(11-20)-oriented trigonal InAlAsSb surface (P3m1), thickness t = 10.8 Å by LDA (remark: doubtful: it includes the strain energy of another functional's geometry) → surface energy 0.63 J/m2
orthorhombic ordered GeS0.5Se0.5 (Pmc21), atomically thin sheet, 2-layer slab by rev-vdW-DF2 → cleavage energy 0.49 J/m2
tetragonal Rb4HCl3 (P4/mmm) by PET-MAD-S 1.6 (machine-learned potential) (remark: without LO-TO splitting) → highest zone-center phonon 553 cm-1
(001)-oriented Th2S3-type titanium sesquioxide surface, thickness t = 8.1 Å by PBEsol → work function 3.47 eV [measured: Ti2O3 (R-3c): work function = 3.9 eV (single crystal, (10-12) face, UHV cleaved)]
trigonal TiNbAlC (P-3m1) by r2SCAN → density of states within about 0.4 eV of the Fermi level 0.325 states/eV per atom
trigonal Ba3Zr2HfO9 (P-3m1), In substitutional on Ba (site 2 of 2), substituted fraction x = 1/6 by revPBE (remark: doubtful: the moment doesn't fit the electron count, so bands are partly filled on this k-mesh) → theoretical widest gap near the Fermi level 1.006 eV, theoretical gap between filled and empty levels 0.000 eV
orthorhombic ScTaNb2Re2 (Imm2) by PBE → density of states within about 0.4 eV of the Fermi level 0.545 states/eV per atom, energy of mixing from ScNb3Re2 and ScTa3Re2 in the Cm structure 12.34 meV/atom
(010)-oriented monoclinic Ga2Al3P3As2 surface (Cm), thickness t = 5.9 Å by PBE (remark: doubtful: it includes the strain energy of another functional's geometry) → surface energy 0.83 J/m2
PdNiSi2 (Pmc21) by PBEsol → volume 13.2 Å³/atom
Ga2SeS, sheet by TPSS → theoretical band gap 2.17 eV
hexagonal CrSi2 (chromium disilicide) (P6422), (0001) facet, thickness t = 8.5 Å by PBEsol (remark: doubtful) → work function 4.30 eV [measured: CrSi2 (C40, P6222): work function = 3.9 eV]
SrAgSeF (P4/nmm), (100) surface, 10.5 Å film by PBEsol → electron affinity 3.22 eV